PBE run on Li2PbSb2O7 (space group I4/mmm) (remark: doubtful: the gap is so narrow that the bands may be inverted) finished: hole effective mass (harmonic mean over directions) = 1.408 m_e